Q: What does r²SCAN+rVV10 give for CsKPdI3Cl in Pm (remark: doubtful: it includes the strain energy of another functional's geometry)?
A: The CsKPdCl4–CsKPdI4 mixing energy (Pmmm endmembers as reference) is 0.746 meV/atom.